First-principles data

| Compound | System | Theory | Remark | Result |
|---|---|---|---|---|
| clean tetragonal W₂N(001) with a β-Mo₂N-type structure | full inhibitor layer of (dimethylamino)trimethylsilane (bound by SiMe3(NMe2) → SiC5H14N* + ½ H2), surface cell area 1.46 nm², 2.0 molecules nm⁻² | RPBE//r2SCAN+rVV10 | r2SCAN+rVV10 missed its lab check on layers' densities and losses; its electronic state is in doubt; the slab has a lower form | mean per-molecule reaction energy (ΔE) 0.69 eV |
| bare Ru(0001) surface | reaction Hf(NMe2)4 → C8H23HfN4* + H* (by C-H scission; Hf(NMe2)4 = tetrakis(dimethylamido)hafnium) at a full inhibitor layer of 1,2-ethanedithiol (bound by ethanedithiol → C2H5S2* + ½ H2; 3.2 per nm²), less one molecule per cell,, supercell area 1.57 nm², p_gas = 10 Pa | transition-state theory on optB88-vdW//r2SCAN+rVV10 | not checked against measurements; with estimated vibrations | log10 of the forward rate constant from the adsorbed state (s⁻¹) at 250 °C 1.1 |
| aminated m-HfO₂(001) with 3.8 bridging NH₂/nm² and 3.8 bridging OH/nm² | reaction Ru(tmm)(CO)3 → Ru(tmm)(CO)2* + CO (Ru(tmm)(CO)3 = tricarbonyl(trimethylenemethane)ruthenium), supercell area 1.06 nm², p_gas = 10 Pa | transition-state theory on optB88-vdW//r2SCAN+rVV10 | r2SCAN+rVV10 missed its lab check on sticking probabilities; a lower path may exist; a lower, reacted state exists; the slab has a lower form | Ea(from adsorbed state, 250 °C) in the Arrhenius rate law 1.57 eV; log10 of the forward rate constant from the adsorbed state (s⁻¹) at 250 °C -1.4; log10 of the back-reaction rate constant in s⁻¹ at 250 °C 9.5; decadic logarithm of the reaction probability per incident molecule at 250 °C -13.1 |
| amorphous Al2O3 with 7.2 OH per nm² | reaction O-[C8H11O2Si]* + MoO2Cl2 → O-MoO2Cl* + [C8H11O2Si]Cl at a full inhibitor layer of trimethoxy(phenyl)silane (bound by SiPh(OMe)3 + H* → SiC8H11O2* + CH4O; 1.8 per nm²), less one molecule per cell,, 1.11 nm² cell | ωB97M-V//r2SCAN+rVV10 | not checked against measurements; one patch of a glass that a learned potential made; the slab has a lower form | ΔE, separated reactants → adsorbed products -0.60 eV |